DFT results

[SevenNet-0 (machine-learned potential)] Zr2PdSi2 (space group Immm): lowest optical phonon at the zone centre (negative if imaginary) = 97.54 cm⁻¹
[HSE06] Ag2Au6GaSb (space group C2): computed band gap = 0.00 eV